DFT results

- YGa2Al3N6 (Cm): PET-MAD-S 1.6 (machine-learned potential) B0 179 GPa
- HfSiO₄ (F-43m): SCAN (remark: doubtful) reciprocal of the direction-averaged inverse hole effective mass 1.971 m_0
- Cd₂SeTe (P3m1), +1.5% (0001) biaxial strain: r2SCAN meta-GGA theoretical Eg (direct) 0.679 eV
- Ga₄N₃Sb (Amm2): GFN1-xTB (tight binding) volume per atom 16.6 Å³/atom
- cubic LaAlO3 (Pm-3m), +1.5% biaxial strain in the (001) plane: DFT-LDA min. optical phonon freq. at Γ (imag. as negative) 141.1 1/cm
- Sr₂ScNbO₆ (P4/mmm): GGA-PBEsol heat of formation -3.16 eV/atom
- TaNb2BiO10 (Amm2): r2SCAN meta-GGA mass per unit volume 4.954 g/cm³, mean NN distance 1.887 Å, lattice parameter along the a axis 7.183 Å, b-axis length 7.177 Å, unit-cell edge length c 9.567 Å, average distance from the Bi site to its 5 nearest neighbors 2.032 Å
- Al₂CO (R3m): WC (remark: doubtful: it includes the strain energy of another functional's geometry) heat of formation -1.11 eV/atom
- Sn₂CdSeTe₂ (P3m1), in the Sn₂GeSeTe₂ lattice: r2SCAN meta-GGA mean NN distance 2.940 Å, average distance from the Cd site to its 6 nearest neighbors 3.017 Å
- Ge3Si7 (Cm), +2% biaxial strain in the (100) plane, other dimensions held: GFN1-xTB (tight binding) (remark: doubtful) me* 0.34 m_0
- NaCuH₂S₂ (Pccm): GGA-PBE theoretical bandgap 1.57 eV
- HfVS₄ (C2/m), ferromagnetically ordered: SCAN net magnetic moment μ 0.17 Bohr magnetons per atom
- Ba₂ZrS₄ (I4/mmm), +0.5% (001) biaxial strain: PET-OMAD-S (machine-learned potential) volume per atom 27.3 Å³/atom
- CdHfO₃ (R3c): GGA-PBE heat of formation -2.57 eV/atom
- SrAl2ZrO6 (R32), on the lattice of BaAl2ZrO6: B3LYP theoretical Eg (direct) 5.338 eV
- In₈Se₅S₃ (P3m1): PBE+D3 me* 0.11 m_0
- GaS, sheet: HSE06@PBE EA 3.34 eV
- Zr₂AgCuSi₄ (P-4m2), under uniaxial strain of +1% in the [110] direction, other dimensions fixed: GGA-PBEsol mean NN distance 2.612 Å, d_min(Si–first shell) 2.543 Å, d_max from Si to its first coordination shell 2.810 Å
- PbMnTe2 (C2/m): MACE-MPA-0 (machine-learned potential) volume per atom 29.8 Å³/atom
- LiFePO₄ (R-3): LDA+U (remark: not the ground state) largest atomic spin magnetic moment 3.713 μ_B [observed: LiFePO4 (olivine, Pnma): ordered moment = 3.8 μB (for Fe, neutron diffraction)]
- W₃PtS₂Se₆ (P3m1): HSE06+D3(BJ)-ATM theoretical bandgap 0.00 eV
- Cd3Sn3SSe5 (P3m1): SevenNet-l3i5+D3(BJ) (machine-learned potential) (remark: without LO-TO splitting) highest Γ-point phonon frequency 233 1/cm
- HfMoCN (P3m1), -3.6% biaxial (0001) strain at constant perpendicular cell length: r2SCAN meta-GGA mean NN distance 2.176 Å, d_min(N–first shell) 2.203 Å, d_max from N to its first coordination shell 2.238 Å
- Ni₃N₄ (Fd-3m): PET-OMAD-S (machine-learned potential) min. optical phonon freq. at Γ (imag. as negative) 200.0 1/cm